Calculated properties

r2SCAN+rVV10 gives Ca2Pd3O8 in C2/m (no spin) a density of 5.34 g/cm³ and a cohesive energy of 4.58 eV/atom.